amorphous InGaZnO4 (cooled at 3 K/ps), O atom (bonded to 1 Ga and 3 Zn; 3.00 Å from the defect) at an O vacancy holding one H (charge -1; as H on metal; the missing O was bonded to 2 In and 1 Zn; nearest metals In at 1.8 Å, In at 1.9 Å, Zn at 2.2 Å, Ga at 3.3 Å and Zn at 3.5 Å); LAK on r2SCAN geometries (remark: such values missed their lab check; a learned potential made the glass; it may ionize in a larger cell; metals trap two of the electrons, and in HSE06 such forms are almost never as stable as charge +1); electric quadrupole coupling constant C_Q of the O-17 nucleus: -2.77 MHz
α-cristobalite SiO2(101) with 4.9 single silanols per nm², etch step (*O)2SiF2 + HCl(g) + NH3(g) → (*O)SiClF2 + *OH + NH3(g) (HCl breaking the Si-O back bond, with NH3 as the proton's relay; once the site has reacted with 1 HF), 1.63 nm² cell; HSE06-D3(BJ)//r2SCAN+rVV10 with a ωB97M-V cluster correction (remark: r2SCAN+rVV10 missed its lab check on barriers; a higher saddle may lie on the way; the saddle covers only a later part of the step); energy of the transition state with respect to the infinitely separated reactants: -0.37 eV